DFT results

| formula | symmetry | system | method | remark | result |
|---|---|---|---|---|---|
| α-quartz GeO2 | P3_121, trigonal | Cl_{O} | HSE06 | a further charge may be stable; this method missed its lab check | highest stable charge state 1 e; lowest stable charge state -1 e |
| HfZrO4 | P-1, triclinic | H_{i}, chemically ordered alloy | r²SCAN with HSE06 band edges | a lower state may be missing | highest stable charge state 1 e; lowest stable charge state -1 e |
| corundum (Al2O3) | - | P_{i} | HSE06 | a lower state may be missing; this method missed its lab check | highest stable charge state 5 e; lowest stable charge state -3 e |
| ceria (CeO2) | Fm-3m, cubic | H_{i} | HSE06 | not checked against measurements | highest stable charge state 1 e; lowest stable charge state 0.00 e |
| AlAs | - | Be_{Al} | r²SCAN with HSE06 band edges | this method missed its lab check | highest stable charge state 0.00 e; lowest stable charge state -1 e |
| rutile TiO2 | P42/mnm | interstitial H | r²SCAN with HSE06 band edges | a further charge may be stable; not checked against measurements | highest stable charge state 1 e; lowest stable charge state 0.00 e |
| GeAsSe | Pnna, orthorhombic | Cl_{Se} | HSE06 | this method missed its lab check | highest stable charge state 1 e; lowest stable charge state -1 e |
| 3C-SiC | F-43m | Li on Si's site | DD-RSH-CAM | - | highest stable charge state 1 e |
| ferroelectric SrBi2Ta2O9 | - | Ga_{Bi} | HSE06 | a further charge may be stable; a charge may not be stable | highest stable charge state 0.00 e |
| zinc-blende GeSi | F-43m | Ta on Ge's site | HSE06 | a charge may not be stable | highest stable charge state 1 e |
| BN | F-43m, cubic | Ru_{i} | r²SCAN with HSE06 band edges | a lower state may be missing | highest stable charge state 2 e; lowest stable charge state -2 e |
| monoclinic ZrO2 | - | W_{i} | r²SCAN with HSE06 band edges | a lower state may be missing; a further charge may be stable | highest stable charge state 6 e; lowest stable charge state 0.00 e |
| tetragonal PbTiO3 | P4mm, tetragonal | Zn_{Ti} | r²SCAN with HSE06 band edges | a further charge may be stable | highest stable charge state 0.00 e; lowest stable charge state -2 e |
| In3AlAs4 | P-43m, cubic | Ru_{Al}, chemically ordered alloy | r²SCAN+rVV10 with HSE06 band edges | - | highest stable charge state 1 e; lowest stable charge state 0.00 e |
| 2H-MoSe2 | P6_3/mmc, hexagonal | Y_{Mo} | r²SCAN+rVV10 with HSE06 band edges | this method missed its lab check | highest stable charge state 0.00 e |
| 2H-WS2 | - | N_{S} | DD-RSH-CAM | this method missed its lab check | highest stable charge state 0.00 e; lowest stable charge state -1 e |
| monoclinic HfO2 | P2_1/c, monoclinic | Sr_{Hf} | r²SCAN with HSE06 band edges | a charge may not be stable; the carriers may be the host's own; a further charge may be stable | highest stable charge state 2 e |
| HfSiO4 | I41/amd | interstitial W | r²SCAN with HSE06 band edges | a lower state may be missing | highest stable charge state 6 e; lowest stable charge state -4 e |
| InSb | - | Fe_{In} | DD-RSH-CAM | a further charge may be stable; this method missed its lab check | highest stable charge state 0.00 e; lowest stable charge state -1 e |
| AlSb | - | As_{i} | r²SCAN+rVV10 with HSE06 band edges | a lower state may be missing | highest stable charge state 1 e; lowest stable charge state -1 e |
| cubic SrTiO3 | - | Zn_{Ti} | HSE06 | a charge may not be stable | highest stable charge state 2 e |
| CuAu-I GaAlAs2 | - | P_{Ga}, chemically ordered alloy | DD-RSH-CAM | - | highest stable charge state 2 e; lowest stable charge state -1 e |
| InN | - | Cr_{In} | HSE06 | a charge may not be stable; a further charge may be stable; this method missed its lab check | highest stable charge state 2 e |
| bixbyite In2O3 | Ia-3, cubic | Hf_{In}, at the 24d position, 6 × O at ⟨d⟩ = 2.19 Å | DD-RSH-CAM | a further charge may be stable; this method missed its lab check | highest stable charge state 1 e; lowest stable charge state 0.00 e |